Simulation summary

formula  system  theory  remark  isotropic ⁷⁵As hyperfine coupling a [MHz]  axial ⁷⁵As hyperfine coupling b (A∥ = a + 2b) [MHz]
zinc-blende gallium(III) arsenide  Ga–Te defect pair (Ga_As–Te_As), charge 0, spin 1/2, about Cs symmetry, nucleus: As with 4 Ga at 2.45 to 2.46 Å, 4.1 Å from the atom with the most spin, mean of 2 alike  DD-PBE0 on HSE06 geometries  the isotropic part lacks core polarization  20.8  13.9